Within DFT (PBEsol), CsTlInNbTe4 (I222) is found to have a formation enthalpy of -0.4 eV per atom. NiGeSb (R-3m) was studied in r2SCAN meta-GGA, where its formation enthalpy equals -0.1 eV per atom. Ag1 Al1 Se4 Si1 (I-4) was studied in MACE-MPA-0 (machine-learned potential), where its formation enthalpy equals -0.5 eV per atom. InGaAlBSb4 (Pm) was studied in HSE06 hybrid DFT (remark: doubtful: it includes the strain energy of another functional's geometry), where its formation enthalpy equals 0.1 eV per atom. Within r²SCAN+rVV10, Pt1 Se4 Te1 (C2/m) is found to have a formation enthalpy of -0.2 eV per atom. CuIn3N2S2 (P-4m2) was studied in MACE-MPA-0 (machine-learned potential), where its formation enthalpy equals -0.2 eV per atom. Mg1 Sn1 Zn1 (F-43m) was studied in r2SCAN meta-GGA, where its formation enthalpy equals -0.1 eV per atom. Within r2SCAN meta-GGA, ordered Sn0.5Si0.5O2 (C2221) is found to have a formation enthalpy of -2.2 eV per atom.